DFT results

At the WC level, In5Br4I [C2/m] (+3.6% shear strain between [001] and [010]) (remark: doubtful) shows a direction-averaged hole mass mh (harmonic mean) of 0.233 m₀.
According to PBEsol, Sn₂CaTe₃ [P3̄m1] ((0001)-plane biaxial strain: +2%, cell clamped out of plane) has a direction-averaged hole mass mh (harmonic mean) of 0.143 m₀, a total energy per atom referenced to zero strain of 6.865 meV per atom and a ⟨σ∥⟩ (tension positive) of 1.807 GPa.
According to PBEsol, PbMgLi₂S₄ [I4̄] has a direction-averaged hole mass mh (harmonic mean) of 0.681 m₀.
According to LAK, Al₃Ga₂BAs₆ [Cm] ((010) biaxial strain, ε = +1.2%) has a direction-averaged hole mass mh (harmonic mean) of 0.220 m₀.
At the HSE06+D3(BJ) level, C₁₆H₄F₁₀N₄ [P1̄] (remark: doubtful) shows a direction-averaged hole mass mh (harmonic mean) of 4.742 m₀.
At the r²SCAN level, 9R perovskite BaSiO₃ ((0001)-plane biaxial strain: +1.5%, cell clamped out of plane) shows a direction-averaged hole mass mh (harmonic mean) of 1.862 m₀ and a ⟨σ∥⟩ (tension positive) of 5.205 GPa.
According to PBEsol, Pb₂Se₃ [C2/c] (remark: doubtful: the gap is so narrow that the bands may be inverted) has a direction-averaged hole mass mh (harmonic mean) of 0.327 m₀.
At the PBEsol level, NiSeO3 [Pnma] (remark: not the ground state; doubtful) shows a direction-averaged hole mass mh (harmonic mean) of 1.598 m₀.
At the PBEsol level, GaSc₃In₂N₆ [Pm] shows a direction-averaged hole mass mh (harmonic mean) of 0.491 m₀, an isotropic shear modulus μ (Hill approximation) of 112.9 GPa, a Young's modulus (Voigt–Reuss–Hill average) of 283.4 GPa, an isotropic Poisson ratio (VRH) of 0.255 and an isotropic aggregate VP of 7.392 km s⁻¹.
At the GLLB-SC level, AlGa₇Te₂Se₆ [P3m1] (-2% uniaxial deformation along [11̄00]) shows a direction-averaged hole mass mh (harmonic mean) of 0.289 m₀.
At the PBEsol level, normal spinel SnMg₂O₄ (remark: doubtful) shows a direction-averaged hole mass mh (harmonic mean) of 0.727 m₀.
At the GFN1-xTB (tight binding) level, GeSi₁₃ [Cm] (-1.6% uniaxial deformation along [010]) (remark: doubtful: the gap is so narrow that the bands may be inverted) shows a direction-averaged hole mass mh (harmonic mean) of 0.288 m₀.
According to GLLB-SC, SnO [Cmce] (pressurized to 2 GPa) has a direction-averaged hole mass mh (harmonic mean) of 0.879 m₀.
According to r2SCAN+rVV10, HfPtS3Te [P3m1] has a direction-averaged hole mass mh (harmonic mean) of 1.595 m₀.
According to PBEsol, Pb₃P₂Se₆ [P3̄] (uniaxial [11̄00] strain of +2%, laterally clamped) has a direction-averaged hole mass mh (harmonic mean) of 0.274 m₀, a total energy per atom referenced to zero strain of 1.628 meV per atom and a uniaxial stress (tension positive) of 0.980 GPa.
At the PBEsol level, Rb₂GeBr₂I₂ [I4/mmm] ((001) biaxial strain, ε = -1%) shows a direction-averaged hole mass mh (harmonic mean) of 0.126 m₀, a total energy per atom referenced to zero strain of 1.217 meV per atom and a ⟨σ∥⟩ (tension positive) of -0.500 GPa.